{"compound": "ordered GaAs₀.₅Sb₀.₅", "space_group": "No. 160", "system": "Te replacing Sb (site 2 of 2), substituted fraction x = 1/8", "method": "DFT-PBEsol", "substitution energy [eV]": 0.18}
{"compound": "AlGa₂As₃", "space_group": "No. 44", "system": "Sn replacing Ga, substituted fraction x = 1/10", "method": "DFT-PBE", "remark": "doubtful", "substitution energy [eV]": 1.33}
{"compound": "GeSSe", "system": "I replacing Se in a sheet, substituted fraction x = 1/12", "method": "SevenNet-l3i5 (machine-learned potential)", "substitution energy [eV]": -0.38}
{"compound": "TaNb3C4", "space_group": "P-6m2", "system": "Sb substituting for Nb (site 2 of 2), 1 in 12", "method": "PET-MAD-S 1.6 (machine-learned potential)", "substitution energy [eV]": 5.86}